Calculated properties

According to SCAN+rVV10, a neutral vacant Mo site (next to 2 S and 4 Te) in ordered W0.25Mo0.75STe (Pmm2) (24-atom cell, from the pure elements) (remark: doubtful: it includes the strain energy of another functional's geometry) has an E_f of 4.0 eV.